Relaxed structures from a DFT study of S on C's site at the 90° Shockley partial in C (Fd-3m)

They can include metastable forms and reference structures, such as a clean host or a free molecule. Learned potentials proposed many of the starting structures, and made any amorphous part.

The defect in the dipole's cell (C575S, charge +1, net moment 1 μB), relaxed in r2SCAN:
576
Lattice="12.3639 -12.4029 0.0097 13.8274 12.4029 -0.0127 0 0 10.0687" pbc="T T T"
C 12.927 -10.566 0.019
C 14.338 -10.035 0.019
C 9.916 -8.511 0.014
C 14.277 -8.492 0.013
C 11.366 -7.985 0.013
C 15.699 -7.962 0.008
C 6.918 -6.463 0.013
C 11.34 -6.435 0.01
C 15.684 -6.438 0.005
C 8.393 -5.926 0.004
C 12.798 -5.922 0.008
C 12.816 -4.378 0.006
C 14.28 -3.873 0.002
C 18.574 -3.943 0.009
C 5.4 -3.849 0.004
C 9.895 -3.842 0.005
C 18.594 -2.428 0.009
C 22.819 -2.419 0
C 9.957 -2.287 0.007
C 2.36 -1.814 0.019
C 11.474 -1.789 0.004
C 2.199 -0.246 0.036
C 11.626 -0.244 0.014
C 0.713 0.267 0.021
C 4.981 0.317 0.048
C 13.111 0.26 -0.001
C 13.251 1.806 0.002
C 4.834 1.892 0.007
C 8.997 1.929 0.016
C 19.246 2.23 0.019
C 14.741 2.313 -0.003
C 23.822 2.35 0.004
C 10.43 2.377 0.004
C 19.263 3.814 0.01
C 10.485 3.902 0.003
C 14.814 3.859 0
C 20.754 4.349 0.006
C 11.932 4.395 0.001
C 16.3 4.363 0
C 7.634 5.944 -0.006
C 11.954 5.927 0.002
C 16.317 5.921 0.001
C 9.076 6.434 0.007
C 13.399 6.441 0.001
C 17.787 6.442 0.003
C 9.068 7.942 0.017
C 13.382 7.983 0.001
C 17.767 8.008 -0.001
C 10.496 8.459 -0.001
C 14.82 8.506 0.001
C 14.757 10.053 0.002
C 11.849 10.548 -0.001
C 20.021 -1.969 0.071
C 20.187 -0.501 0.236
C 8.774 0.447 0.172
C 7.273 0.458 0.842
C 6.946 1.944 1.138
C 7.66 -3.814 1.234
C 7.673 -2.233 1.203
C 9.261 -1.74 1.248
C 18.047 -0.326 1.223
S 21.78 -0.332 1.226
C 15.286 0.24 1.234
C 15.443 1.783 1.249
C 16.971 2.275 1.249
C 8.326 2.475 1.247
C 5.479 4.456 1.229
C 10.759 -10.574 1.277
C 12.183 -10.044 1.277
C 12.111 -8.498 1.273
C 16.424 -8.471 1.261
C 9.153 -8.021 1.273
C 13.546 -7.979 1.271
C 9.129 -6.446 1.267
C 13.524 -6.438 1.267
C 17.836 -6.443 1.252
C 19.278 -5.963 1.262
C 6.178 -5.94 1.27
C 10.603 -5.923 1.269
C 14.968 -5.926 1.264
C 19.277 -4.467 1.27
C 10.616 -4.363 1.266
C 14.986 -4.392 1.262
C 6.168 -4.348 1.26
C 20.705 -3.982 1.303
C 12.1 -3.859 1.265
C 16.435 -3.898 1.259
C 20.68 -2.492 1.335
C 16.49 -2.362 1.255
C 3.13 -2.321 1.277
C 12.167 -2.313 1.265
C 22.099 -2.024 1.287
C 17.934 -1.891 1.258
C 4.59 -1.762 1.284
C 13.657 -1.808 1.259
C 13.792 -0.263 1.251
C 4.438 -0.199 1.345
C 9.514 -0.19 1.31
C 2.895 0.293 1.307
C 10.971 0.283 1.281
C 24.757 0.257 1.263
C 19.875 1.682 1.312
C 11.1 1.832 1.266
C 2.714 1.856 1.271
C 21.557 2.216 1.276
C 12.564 2.329 1.262
C 4.101 2.403 1.26
C 17.029 3.834 1.256
C 21.497 3.819 1.266
C 12.635 3.872 1.26
C 8.345 3.96 1.256
C 18.526 4.336 1.27
C 9.784 4.425 1.26
C 14.101 4.379 1.259
C 9.797 5.936 1.265
C 14.124 5.925 1.259
C 18.532 5.922 1.263
C 11.235 6.439 1.261
C 15.585 6.441 1.259
C 11.223 7.966 1.263
C 15.565 7.994 1.259
C 12.647 8.494 1.26
C 17.02 8.527 1.259
C 12.591 10.037 1.26
C 14.004 10.569 1.259
C 13.864 12.142 1.26
C 19.476 0.143 1.412
C 7.37 -0.159 2.316
C 6.206 2.469 2.435
C 12.932 -10.564 2.537
C 14.341 -10.033 2.537
C 9.919 -8.512 2.533
C 14.279 -8.492 2.53
C 11.368 -7.985 2.531
C 15.701 -7.968 2.524
C 6.918 -6.465 2.528
C 11.341 -6.436 2.527
C 15.684 -6.442 2.522
C 8.391 -5.923 2.522
C 12.799 -5.922 2.525
C 17.12 -5.941 2.515
C 12.817 -4.379 2.523
C 17.13 -4.431 2.519
C 8.394 -4.339 2.512
C 18.568 -3.967 2.522
C 14.28 -3.873 2.52
C 5.432 -3.819 2.524
C 9.889 -3.835 2.525
C 18.581 -2.482 2.528
C 9.941 -2.277 2.529
C 14.346 -2.332 2.517
C 5.39 -2.22 2.516
C 2.353 -1.816 2.532
C 11.468 -1.785 2.529
C 15.808 -1.836 2.512
C 7.019 -1.698 2.451
C 15.93 -0.287 2.5
C 24.115 -0.281 2.536
C 2.195 -0.245 2.542
C 11.619 -0.242 2.543
C 17.383 0.184 2.471
C 0.721 0.267 2.531
C 13.115 0.262 2.526
C 17.648 1.734 2.53
C 13.254 1.806 2.519
C 22.389 1.795 2.545
C 4.809 1.942 2.526
C 8.965 1.878 2.515
C 14.745 2.312 2.513
C 23.827 2.348 2.525
C 10.415 2.354 2.522
C 19.262 3.808 2.545
C 10.477 3.891 2.519
C 14.817 3.859 2.515
C 6.201 3.965 2.471
C 20.756 4.345 2.527
C 11.928 4.389 2.519
C 16.303 4.364 2.515
C 7.631 4.453 2.507
C 11.952 5.923 2.519
C 16.32 5.924 2.516
C 7.635 5.952 2.517
C 9.079 6.435 2.528
C 13.398 6.438 2.518
C 17.795 6.448 2.518
C 9.073 7.94 2.542
C 13.382 7.981 2.519
C 17.778 8.025 2.515
C 10.501 8.458 2.532
C 14.819 8.504 2.517
C 14.755 10.051 2.518
C 11.861 10.547 2.523
C 22.831 -2.417 2.55
C 19.964 -1.953 2.634
C 8.822 0.318 2.552
C 22.686 0.261 2.617
C 19.247 2.223 2.571
C 5.03 0.445 2.699
C 19.65 -0.466 2.909
C 6.521 0.453 3.376
C 18.134 -0.451 3.603
C 6.849 1.932 3.67
C 10.764 -10.579 3.8
C 12.185 -10.046 3.798
C 12.112 -8.5 3.792
C 16.423 -8.464 3.788
C 9.162 -8.002 3.791
C 13.546 -7.979 3.789
C 9.136 -6.439 3.784
C 13.524 -6.439 3.785
C 17.841 -6.439 3.772
C 19.283 -5.95 3.784
C 6.177 -5.941 3.785
C 10.606 -5.919 3.785
C 14.967 -5.927 3.781
C 6.168 -4.351 3.779
C 10.619 -4.363 3.782
C 14.985 -4.397 3.779
C 19.288 -4.447 3.791
C 20.723 -3.958 3.814
C 12.102 -3.859 3.781
C 16.431 -3.905 3.776
C 7.656 -3.815 3.769
C 16.482 -2.38 3.773
C 20.714 -2.45 3.846
C 3.121 -2.331 3.784
C 12.171 -2.314 3.782
C 7.665 -2.23 3.751
C 17.917 -1.933 3.76
C 22.097 -1.894 3.792
C 4.558 -1.763 3.78
C 13.659 -1.808 3.777
C 9.223 -1.74 3.808
C 13.795 -0.262 3.779
C 21.985 -0.311 3.788
C 4.289 -0.192 3.843
C 15.278 0.242 3.764
C 2.845 0.287 3.811
C 10.922 0.289 3.815
C 24.786 0.252 3.792
C 20.135 1.723 3.843
C 11.091 1.832 3.785
C 15.436 1.787 3.774
C 2.711 1.86 3.79
C 12.563 2.328 3.778
C 16.956 2.286 3.771
C 21.595 2.304 3.803
C 4.102 2.419 3.787
C 8.291 2.394 3.757
C 17.024 3.84 3.775
C 8.328 3.922 3.765
C 12.635 3.871 3.777
C 21.527 3.855 3.786
C 18.523 4.345 3.787
C 9.774 4.407 3.776
C 14.101 4.378 3.775
C 5.484 4.455 3.75
C 9.792 5.926 3.782
C 14.124 5.924 3.776
C 18.53 5.925 3.779
C 11.235 6.431 3.779
C 15.584 6.438 3.775
C 11.225 7.955 3.782
C 15.564 7.991 3.775
C 12.65 8.489 3.779
C 17.016 8.522 3.774
C 12.597 10.032 3.78
C 14.012 10.567 3.779
C 13.885 12.14 3.783
C 9.368 -0.194 3.856
C 20.508 0.181 3.963
C 6.429 -0.178 4.831
C 17.539 0.192 4.95
C 14.279 -8.49 5.049
C 11.365 -7.988 5.05
C 15.702 -7.96 5.043
C 6.918 -6.461 5.046
C 11.339 -6.437 5.045
C 15.687 -6.434 5.04
C 8.393 -5.925 5.039
C 12.798 -5.923 5.043
C 17.127 -5.929 5.033
C 12.816 -4.378 5.041
C 17.143 -4.411 5.036
C 8.399 -4.348 5.028
C 14.281 -3.872 5.037
C 18.589 -3.927 5.046
C 5.4 -3.849 5.038
C 9.895 -3.841 5.039
C 22.827 -2.422 5.043
C 5.342 -2.293 5.029
C 9.957 -2.287 5.041
C 14.349 -2.329 5.034
C 11.474 -1.789 5.039
C 15.82 -1.835 5.025
C 6.796 -1.724 4.963
C 15.985 -0.292 4.994
C 24.102 -0.287 5.036
C 11.626 -0.244 5.048
C 22.649 0.193 5.02
C 13.111 0.26 5.034
C 17.692 1.738 5.001
C 13.251 1.806 5.036
C 4.835 1.892 5.042
C 14.741 2.314 5.031
C 23.816 2.335 5.049
C 6.208 2.45 4.967
C 10.43 2.377 5.038
C 19.266 3.814 5.044
C 10.485 3.902 5.037
C 14.815 3.859 5.034
C 6.197 3.955 4.999
C 7.63 4.443 5.021
C 11.932 4.395 5.036
C 16.3 4.364 5.034
C 20.755 4.354 5.04
C 7.636 5.946 5.029
C 11.954 5.926 5.038
C 16.317 5.921 5.035
C 9.078 6.436 5.042
C 13.4 6.44 5.036
C 17.788 6.442 5.036
C 13.384 7.981 5.037
C 17.767 8.008 5.033
C 10.501 8.461 5.036
C 14.822 8.504 5.036
C 14.76 10.051 5.039
C 11.859 10.542 5.035
C 12.933 -10.565 5.059
C 14.341 -10.034 5.056
C 9.914 -8.518 5.052
C 18.625 -2.398 5.051
C 20.069 -1.934 5.137
C 2.363 -1.815 5.055
C 2.204 -0.246 5.076
C 0.724 0.266 5.065
C 4.982 0.317 5.082
C 22.374 1.769 5.055
C 8.997 1.929 5.05
C 19.257 2.229 5.057
C 9.073 7.945 5.055
C 8.774 0.447 5.207
C 20.397 -0.455 5.424
C 7.273 0.458 5.876
C 21.894 -0.446 6.138
C 7.672 -2.232 6.238
C 18.084 -0.321 6.248
C 6.946 1.944 6.172
C 10.754 -10.584 6.313
C 12.18 -10.048 6.313
C 12.109 -8.502 6.308
C 16.425 -8.47 6.295
C 9.148 -8.023 6.307
C 13.545 -7.98 6.305
C 9.128 -6.447 6.301
C 13.524 -6.438 6.301
C 17.839 -6.44 6.286
C 19.282 -5.958 6.295
C 6.177 -5.937 6.304
C 10.601 -5.924 6.303
C 14.969 -5.925 6.298
C 19.287 -4.459 6.304
C 10.616 -4.364 6.3
C 14.988 -4.391 6.295
C 6.168 -4.347 6.294
C 20.717 -3.971 6.34
C 12.1 -3.859 6.3
C 16.439 -3.895 6.292
C 7.66 -3.813 6.268
C 16.497 -2.358 6.287
C 3.131 -2.322 6.313
C 12.167 -2.313 6.299
C 17.946 -1.883 6.29
C 22.112 -1.944 6.299
C 4.59 -1.762 6.319
C 13.656 -1.808 6.292
C 9.261 -1.739 6.283
C 13.793 -0.263 6.285
C 9.514 -0.189 6.344
C 15.289 0.241 6.267
C 24.748 0.247 6.298
C 2.898 0.293 6.344
C 10.971 0.283 6.315
C 11.1 1.832 6.301
C 15.444 1.784 6.282
C 2.717 1.856 6.307
C 21.536 2.225 6.305
C 12.564 2.33 6.297
C 16.974 2.276 6.282
C 4.103 2.404 6.295
C 8.326 2.475 6.281
C 17.029 3.835 6.289
C 21.492 3.823 6.297
C 12.635 3.872 6.295
C 8.346 3.96 6.29
C 18.526 4.339 6.303
C 9.784 4.425 6.295
C 14.101 4.379 6.293
C 5.481 4.458 6.263
C 9.798 5.936 6.299
C 14.124 5.925 6.294
C 18.531 5.923 6.296
C 11.235 6.44 6.297
C 15.585 6.44 6.293
C 11.223 7.966 6.298
C 15.566 7.993 6.294
C 12.648 8.492 6.296
C 17.02 8.526 6.294
C 12.591 10.032 6.294
C 14.004 10.567 6.296
C 13.861 12.138 6.3
C 20.713 -2.475 6.374
C 4.439 -0.199 6.381
C 19.897 1.697 6.356
C 19.537 0.157 6.472
C 7.37 -0.158 7.351
C 17.12 -5.941 7.548
C 8.394 -4.338 7.546
C 14.347 -2.332 7.549
C 15.809 -1.835 7.542
C 7.019 -1.698 7.485
C 15.936 -0.285 7.527
C 24.038 -0.293 7.527
C 17.393 0.186 7.494
C 22.486 0.203 7.478
C 22.336 1.768 7.536
C 8.965 1.878 7.549
C 14.745 2.312 7.547
C 23.8 2.325 7.548
C 6.206 2.469 7.469
C 14.817 3.859 7.549
C 6.201 3.965 7.505
C 16.302 4.364 7.549
C 7.631 4.453 7.541
C 17.778 8.025 7.55
C 11.847 10.547 7.549
C 12.93 -10.566 7.57
C 14.34 -10.034 7.571
C 9.906 -8.524 7.563
C 14.278 -8.493 7.564
C 11.361 -7.992 7.563
C 15.7 -7.968 7.558
C 6.916 -6.462 7.561
C 11.337 -6.44 7.561
C 15.684 -6.443 7.555
C 8.39 -5.922 7.555
C 12.797 -5.925 7.559
C 12.816 -4.38 7.557
C 17.131 -4.431 7.551
C 18.569 -3.967 7.552
C 14.28 -3.874 7.553
C 5.432 -3.819 7.558
C 9.889 -3.835 7.559
C 18.584 -2.483 7.556
C 22.82 -2.404 7.566
C 9.941 -2.277 7.563
C 5.39 -2.221 7.551
C 2.352 -1.817 7.567
C 11.468 -1.785 7.563
C 2.193 -0.246 7.578
C 11.619 -0.242 7.577
C 0.716 0.265 7.564
C 8.822 0.318 7.586
C 13.115 0.262 7.56
C 17.651 1.738 7.561
C 13.254 1.806 7.553
C 4.81 1.942 7.561
C 19.242 2.235 7.603
C 10.415 2.354 7.556
C 19.259 3.815 7.579
C 10.477 3.891 7.554
C 11.928 4.389 7.553
C 20.752 4.352 7.557
C 11.951 5.923 7.554
C 16.32 5.925 7.55
C 7.636 5.952 7.55
C 9.079 6.435 7.561
C 13.398 6.438 7.553
C 17.795 6.449 7.553
C 9.074 7.939 7.573
C 13.38 7.981 7.553
C 10.495 8.468 7.56
C 14.818 8.503 7.553
C 14.753 10.05 7.552
C 19.966 -1.951 7.656
C 5.031 0.445 7.734
C 19.637 -0.462 7.915
C 6.521 0.453 8.41
C 18.128 -0.455 8.627
C 6.849 1.932 8.704
C 10.748 -10.581 8.819
C 12.177 -10.049 8.825
C 12.107 -8.503 8.823
C 16.422 -8.465 8.822
C 9.158 -8.004 8.821
C 13.543 -7.981 8.821
C 9.135 -6.44 8.816
C 13.522 -6.441 8.818
C 17.839 -6.442 8.805
C 19.281 -5.954 8.816
C 6.176 -5.941 8.82
C 10.604 -5.92 8.818
C 14.965 -5.929 8.814
C 19.282 -4.453 8.822
C 6.168 -4.351 8.814
C 10.618 -4.364 8.816
C 14.983 -4.398 8.812
C 20.718 -3.964 8.842
C 12.102 -3.859 8.815
C 16.427 -3.908 8.808
C 7.656 -3.815 8.804
C 16.477 -2.382 8.802
C 3.12 -2.331 8.818
C 12.171 -2.314 8.815
C 7.665 -2.23 8.786
C 17.909 -1.939 8.785
C 22.076 -1.891 8.817
C 4.558 -1.763 8.815
C 13.659 -1.808 8.809
C 9.223 -1.74 8.842
C 13.796 -0.262 8.811
C 21.924 -0.311 8.764
C 15.279 0.242 8.794
C 2.844 0.287 8.844
C 10.922 0.289 8.849
C 24.74 0.251 8.794
C 11.091 1.832 8.82
C 15.436 1.788 8.807
C 2.71 1.859 8.823
C 12.563 2.328 8.812
C 16.954 2.287 8.804
C 21.577 2.305 8.816
C 4.101 2.419 8.821
C 8.291 2.394 8.791
C 17.022 3.841 8.81
C 8.328 3.922 8.799
C 12.634 3.871 8.811
C 21.52 3.855 8.813
C 18.52 4.348 8.821
C 9.774 4.407 8.811
C 14.101 4.378 8.81
C 5.483 4.453 8.784
C 9.792 5.926 8.815
C 14.124 5.924 8.81
C 18.529 5.926 8.814
C 11.233 6.433 8.812
C 15.584 6.439 8.81
C 11.221 7.96 8.812
C 15.563 7.991 8.809
C 12.646 8.492 8.812
C 17.015 8.522 8.809
C 12.588 10.037 8.809
C 14.004 10.568 8.81
C 13.863 12.138 8.802
C 20.699 -2.461 8.866
C 4.289 -0.193 8.877
C 9.368 -0.194 8.89
C 20.113 1.728 8.873
C 20.452 0.177 8.963
C 6.428 -0.178 9.865
C 22.661 0.263 9.949
C 6.796 -1.725 9.997
C 15.979 -0.292 10.025
C 17.521 0.19 9.983
C 17.682 1.737 10.035
C 6.207 2.45 10.001
C 6.196 3.954 10.033
C 17.122 -5.935 10.066
C 17.134 -4.42 10.069
C 8.399 -4.348 10.062
C 5.342 -2.293 10.064
C 14.348 -2.33 10.068
C 15.817 -1.836 10.058
C 24.094 -0.279 10.058
C 22.383 1.805 10.056
C 7.63 4.442 10.055
